DFT results

With PBEsol on r2SCAN+rVV10 geometries, we obtain for an isolated slab with 6 metal-atom layers built from bulk P21/c Hf0.5Zr0.5O2 in the (001) orientation (2×1 lateral cell, Hf and Zr alternating plane by plane, bare surfaces, 1 Be on Hf sites and 1 O vacancy per 53 Å² cell, dopants in the second cation layer in from the face with the lower vacuum level before doping) (remark: the same calculation in r2SCAN+rVV10 missed its lab check) a segregation energy from the film's middle (negative if favorable) of -0.824 eV per Be.